Simulation summary

Formula  Functional  Shortest interatomic distance across the interface [angstrom]  Interface dipole (ID) [eV]
Fm-3m TaC(100) on I-42d MgSiAs2(110)  r2SCAN+rVV10  2.37  -1.30
Mo (110) (Im-3m)/CuGaSe2 (101) (I-42d)  r2SCAN+rVV10  2.55  -0.404